Simulation summary

In experiments on AuZn (Pm-3m), a = 3.152 Å (CsCl type (B2)). With DFT-r2SCAN, we obtain for β′-AuZn (remark: the lattice has imaginary phonons at 295 K in one or more functionals) a lattice constant a of 3.1486 Å.

Calculations on substitutional Cu on the Ge site in tetragonal GeO2 (minimum-energy configuration at every charge state) with DFT-r2SCAN (remark: not checked against measurements) yield a (0/−) defect level above the top of the valence band of 0.01 eV, a linear pressure coefficient of ε(0/-1) − E_VBM of 1 meV/GPa and a pressure coefficient of EC − ε(0/-1) of 50 meV/GPa.

With PBEsol (partly with r²SCAN force constants) + T-matrix and Boltzmann transport, we obtain for Y on Ga's site in ZnInGaO4 (R3m) (ordered model, neutral, 1e20 defects/cm³) (remark: the same calculation in r2SCAN missed its lab check; the real, disordered material conducts heat much less well) an average inverse relaxation time for phonon-defect scattering at 0.5 THz (mass term only) of 0.00047 ns⁻¹, an average inverse relaxation time for phonon-defect scattering at 1 THz (mass term only) of 0.0075 ns⁻¹, an average inverse relaxation time for phonon-defect scattering at 1.5 THz (mass term only) of 0.042 ns⁻¹, an average inverse relaxation time for phonon-defect scattering at 2 THz (mass term only) of 0.13 ns⁻¹, an average inverse relaxation time for phonon-defect scattering at 3 THz (mass term only) of 0.35 ns⁻¹ and an average inverse relaxation time for phonon-defect scattering at 4 THz (mass term only) of 3.5 ns⁻¹.

Calculations on thermal ALD of IrAl on Al/Ir-terminated IrAl(110) from Ir(EtCp)(cod), then Al(C2H5)3 (doses: 10 Pa for 2 s then 100 Pa for 10 s, with 5 s purges, cod: 1,5-cyclooctadiene) with a mean-field microkinetic model on r²SCAN+rVV10//rev-vdW-DF2 (worse than guessing on published processes) (remark: this model missed its lab check; the model has no sink for the precursor's carbon, so any that stays limits growth; no growth of IrAl, with solid C favoured; that may be false, as this functional puts deposition too far uphill) yield a net Al loading per cycle at T = 100 °C of 0.00 atoms/nm² and a net Ir loading per cycle at T = 100 °C of 0.00 atoms/nm².

With r²SCAN+rVV10//rev-vdW-DF2, we obtain for CH/Ir(211) (cell cross-section 1.09 nm^2) an integral formation energy per adsorbate at 0.9 nm⁻², CH4(g)/H2(g) references of 0.45 eV, an integral formation energy per adsorbate at 3.7 nm⁻², CH4(g)/H2(g) references of 0.49 eV, an integral formation energy per adsorbate at 5.5 nm⁻², CH4(g)/H2(g) references of 0.53 eV, an integral formation energy per adsorbate at 7.3 nm⁻², CH4(g)/H2(g) references of 0.63 eV, an integral formation energy per adsorbate at 9.1 nm⁻², CH4(g)/H2(g) references of 0.76 eV and an integral formation energy per adsorbate at 11.0 nm⁻², CH4(g)/H2(g) references of 0.89 eV.

With LAK on r²SCAN geometries, we obtain for GaN (space group P6_3mc) doped with 9.2×10²⁰ cm⁻³ of O replacing 2.08% of the N atoms (neutral dopants in a periodic supercell, undoped r2SCAN lattice parameters, without SOC) (remark: not checked against measurements) a Fermi level relative to the conduction band minimum of 1.095 eV.

With DFT-PBEsol, we obtain for C replacing Si at the coherent interface between C54-TiSi2(001) and O-terminated α-quartz SiO2(0001) (one solute atom per 0.59 nm², matched at 1:1 surface cells, rotated by 0.1°, SiO2 strained by -2.9% and -3.4%, with a the shortest axis and c the longest) (remark: the same calculation in r2SCAN missed its lab check; an idealized interface, with no sites tried inside the SiO2; the conductor would break within itself first; the fracture surfaces are metastable; the bare oxygen-rich face may have a lower form) an effect of solute on work of separation, per solute atom, Rice-Wang (positive = cohesion-enhancing, negative = embrittling), TiSi2-side fracture surface carrying the solute of -0.43 eV.

With harmonic transition-state theory on RPBE//rev-vdW-DF2, we obtain for the reaction Ru(PhEt)(chd)* → Ru(chd)* + PhEt* on Ru(0001) precovered with 1.3 PhEt per nm² (1.59 nm² cell, PhEt: ethylbenzene, chd: 1,3-cyclohexadiene) (remark: any barrier to entering the layer is left out; the saddle is mainly another motion than the bond's breaking; may be too fast, as any rise to the separated fragments isn't counted) a log10 of the unblocked reaction probability per gas-surface encounter at 300 °C (no blocking by the layer) of -27.9.

With rev-vdW-DF2, we obtain for the band of the O-H stretch of weakly hydrogen-bonded OH bonded to Si (2 modes per cell) at the reacting site before the step O-H* + SiMe2(NMe2)2 → O-SiMe(NMe2)2* + CH4 on α-cristobalite SiO2(101) surface with 4.9 single silanol groups per nm² (supercell cross-section 1.6 nm²) an average bond length for the stretching mode of 0.981 Å.

Calculations on Y-doped polar orthorhombic ZrO2 (Pca2₁) with Y on 6.25% of cation sites and charge-compensating vacancies on 1.56% of O sites (0% biaxially strained (001) film, disorder represented by a single Zr30Y2O63 SQS, concerted polarization flip along the tetragonal pathway) with DFT-PBEsol (remark: the same calculation in r2SCAN+rVV10 missed its lab check; real films switch at far lower fields) yield an intrinsic coercive field from max. dE/dP along the path, forward switching of 7.6 MV/cm and an intrinsic switching field from the maximum slope of the energy path, backward of 5.5 MV/cm.

Calculations on a free pair of neutral silicon and palladium atoms (lowest-lying electronic state obtained) with scalar-relativistic r²SCAN yield a highest occupied one-electron energy level at an internuclear separation of 0.2 Å of -7.02 eV, a highest occupied one-electron energy level at an internuclear separation of 0.25 Å of -7.16 eV, a highest occupied one-electron energy level at an internuclear separation of 0.3 Å of -7.20 eV, a highest occupied one-electron energy level at an internuclear separation of 0.35 Å of -5.58 eV, a highest occupied one-electron energy level at an internuclear separation of 0.4 Å of -5.37 eV and a highest occupied one-electron energy level at an internuclear separation of 0.45 Å of -5.10 eV.

Calculations on interstitial H in amorphous In-Ga-Zn oxide (In:Ga:Zn = 1:2:1) (charge -1, as a hydroxyl whose O is bonded to Ga at 2.05 Å, Ga at 2.20 Å, In at 2.40 Å, with the next O 1.7 Å from H) with DFT-r2SCAN (remark: a learned potential made the glass; this method's wavenumbers just missed their lab check) yield an O-H stretching vibration wavenumber without anharmonic correction of 3294 1/cm, an O–H bond distance of 0.984 Å and a net Bader charge of H of 0.59 e.